Simulation summary

formula & space group & method & theoretical band gap [eV] \\
\hline
HfZr$_{3}$SSe$_{7}$ & P3m1 & TM & 0.45 \\